Calculations on a free-standing [001] NW (diameter 0.48 nm) of titanium monosilicide (TiSi) in Pnma, orthorhombic (Ti3Si3 per period, 6 atoms in total) with r²SCAN (remark: partly reconstructed from the ideal cut; magnetic here, unlike the bulk, perhaps spuriously; functionals differ widely on its moments; another spin state competes) yield a maximum atomic magnetic moment of 0.98 Bohr magnetons, a lowest site magnetic moment (largest moment taken as positive) of -0.05 Bohr magnetons and a signed sum of atomic magnetic moments in the 6-atom cell of 2.78 Bohr magnetons. Calculations on a suspended (11-20)-oriented film, 0.65 nm in thickness, of molybdenum phosphide (MoP) in P-6m2, hexagonal (4 atomic layers thick, top surface covered by an ordered oxygen overlayer at 5.6 atoms nm⁻²) with PBEsol on rescaled r²SCAN geometries (remark: a lower magnetic state may have been missed; functionals differ widely on its moments) yield a maximum atomic magnetic moment of 0.00 Bohr magnetons. Calculations on a free-standing 0.56 nm diameter [110] nanowire of Al3Zr in I4/mmm (D023 structure, 8 atoms per repeat, as Al6Zr2) with RPBE on rescaled r²SCAN geometries (remark: partly reconstructed from the ideal cut) yield a maximum atomic magnetic moment of 0.32 Bohr magnetons, a lowest site magnetic moment (largest moment taken as positive) of -0.01 Bohr magnetons and a signed sum of atomic magnetic moments in the 8-atom cell of 0.66 Bohr magnetons. With r²SCAN, we obtain for a free-standing [2-1-10] NW (diameter 0.58 nm) of ditantalum nitride (Ta2N) in P-3m1, trigonal (Ta4N2 per period, 6 atoms in total) (remark: magnetic here, unlike the bulk, perhaps spuriously) a maximum atomic magnetic moment of 0.57 Bohr magnetons, a lowest site magnetic moment (largest moment taken as positive) of 0.00 Bohr magnetons and a signed sum of atomic magnetic moments in the 6-atom cell of 1.24 Bohr magnetons. Calculations on mode I cleavage on (100) in aluminum antimonide (AlSb) in F-43m, cubic (fracture surfaces ending in Al and Sb layers respectively, originally 1.54 Å apart) with r²SCAN yield a largest magnetic moment on any atom after rigid separation by 1.9 Å of 0.14 Bohr magnetons, a largest magnetic moment on any atom after rigid separation by 2.6 Å of 0.19 Bohr magnetons and a largest magnetic moment on any atom after rigid separation by 3.6 Å of 0.21 Bohr magnetons. Calculations on a free-standing [0001] NW (diameter 0.61 nm) of vanadium disilicide (VSi2) in P6222, hexagonal (V5Si10 per period, 15 atoms in total) with RPBE on rescaled r²SCAN geometries (remark: partly reconstructed from the ideal cut; functionals differ widely on its moments; its moments gain little, and may vanish with more k-points) yield a maximum atomic magnetic moment of 0.56 Bohr magnetons, a lowest site magnetic moment (largest moment taken as positive) of -0.03 Bohr magnetons and a signed sum of atomic magnetic moments in the 15-atom cell of 0.74 Bohr magnetons. Calculations on a free-standing [111] NW (diameter 0.58 nm) of ScAl in Pm-3m, cubic (Al4Sc4 per period, 8 atoms in total) with PBEsol on rescaled r²SCAN geometries (remark: partly reconstructed from the ideal cut) yield a maximum atomic magnetic moment of 0.50 Bohr magnetons, a lowest site magnetic moment (largest moment taken as positive) of 0.00 Bohr magnetons and a signed sum of atomic magnetic moments in the 8-atom cell of 1.60 Bohr magnetons. With PBEsol on rescaled r²SCAN geometries, we obtain for a free-standing 1.84 nm thick (100) film of NbP in I41md (11 atomic layers) (remark: functionals differ widely on its moments) a maximum atomic magnetic moment of 0.00 Bohr magnetons. Calculations on a suspended (0001)-oriented film, 1.86 nm in thickness, of titanium (Ti) in P63/mmc, hexagonal (thickness of 8 atomic planes) with PBEsol on rescaled r²SCAN geometries (remark: functionals differ widely on its moments) yield a maximum atomic magnetic moment of 0.14 Bohr magnetons, a lowest site magnetic moment (largest moment taken as positive) of -0.02 Bohr magnetons and a signed sum of atomic magnetic moments in the 8-atom cell of 0.26 Bohr magnetons.